Calculated properties

With r²SCAN, we obtain for Si migration by the vacancy mechanism in Hf (space group P63/mmc) (on Hf's site, paired with a vacancy of Hf) a magnetic moment of Si (in the lowest state) of 0 μB, a relaxation volume (in the lowest state) of -20.0 Å³ and a shortest Si-Hf distance (in the lowest state) of 2.97 Å. With r²SCAN+rVV10 on rescaled PBEsol geometries, we obtain for a foreign Si atom on the (111) crystal face of Co (space group Fm-3m, #225) (unreconstructed stepped (332) surface, 11.3 Å wide terraces, close-packed B steps with triangular microfacets, one first-layer Co at the step bottom replaced by Si every 7.3 Å along the step) a magnetic moment of Si of 0.0 μB.